First-principles data

Within r²SCAN+U+rVV10, uranium vanadium chloride (UVCl6) [C2/m] is found to have a conduction-band mass along the layers of 35 mₑ, a density of states effective mass for electrons of 18 mₑ, a 300 K effective density of conduction-band states NC of 2e+21 per cm³, an E(next same-spin CB) − E(lowest CB) of 0.46 eV, a hole effective mass of 35 mₑ and an effective hole mass in the layer plane of 24 mₑ.

RbCeS2Cl [P21/m] was studied in r²SCAN+rVV10 shifted to the HSE06 gap, where its computed excess of the optical onset over the energy gap equals 0.31 eV, its photon energy at which the direct absorption coefficient reaches 10 μm⁻¹ equals 2.67 eV, its 589 nm absorption coefficient due to k-conserving transitions equals 0.00 per μm and its ideal solar cell efficiency for a 0.5 μm thick absorber with direct absorption only equals 10.0 %.

Within r²SCAN shifted to the HSE06 gap, ordered CaSn0.5Ge0.5N2 [Pmn2_1] is found to have a computed excess of the optical onset over the energy gap of 0.29 eV, a photon energy at which the direct absorption coefficient reaches 10 μm⁻¹ of 3.40 eV, a 589 nm absorption coefficient due to k-conserving transitions of 0.00 per μm and an ideal solar cell efficiency for a 0.5 μm thick absorber with direct absorption only of 13.0 %.

titanium iron germanide (TiFe6Ge6) [P6/mmm] was studied in r²SCAN, where its germanium 4p occupation number per atom equals 3.0 and its EF-referenced center of mass of the occupied Ge 4p partial DOS equals -4.08 eV.

Within r²SCAN+rVV10, C24H14F12N4O8Rh2 [P-1] is found to have a mh* at 2° from [101] of 2.1 mₑ and a mh* at 21° from [10−1] of 49 mₑ.

ordered LaTe0.5S0.5 [R-3m] was studied in HSE, where its computed bandgap energy equals 0.00 eV.

Within r²SCAN shifted to the HSE06 gap+SOC, Bi2TeO6 [P2_1/c] is found to have a refractive index extrapolated to infinite wavelength of 2.06, a high-frequency dielectric constant of 4.26, a n(589 nm) of 2.13, a long-wavelength refractive-index anisotropy of 0.075, a refractive-index anisotropy at 589 nm of 0.086 and an Abbe number of 24.

La2YRu intermetallic [Pnma] was studied in r²SCAN, where its Im ε_inter at ħω = 3 eV equals 15 and its Im ε_inter at ħω = 5 eV equals 5.4.

RuIrGaSi [F-43m] was studied in r²SCAN, where its CIELAB lightness L* equals 72, its CIELAB a* (+ red, − green) equals 2, its CIE b* equals 0.00 and its colour coordinate C* (CIELAB) equals 2.

strontium phosphide (Sr3P) [R-3m] was studied in r²SCAN+rVV10, where its d(log moment)/d(log volume) equals -0.39 and its bulk modulus under hydrostatic loading equals 16.3 GPa.

cadmium manganese chloride (CdMnCl6) [R-3m] was studied in r²SCAN+U+rVV10, where its density of states effective mass for electrons equals 7.9 mₑ, its 300 K effective density of conduction-band states NC equals 5.6e+20 per cm³, its E(next same-spin CB) − E(lowest CB) equals 0.01 eV, its hole effective mass equals 3.6 mₑ, its density of states effective mass of holes equals 7.3 mₑ and its Nv at 300 K equals 4.9e+20 per cm³.

C22H18Cl2N2Pd [P-1] was studied in r²SCAN+rVV10, where its convex hull distance ΔE_hull equals 199 meV/atom, its cohesive energy per atom equals 5.13 eV atom⁻¹ and its volumetric mass density equals 1.80 g/cm^3.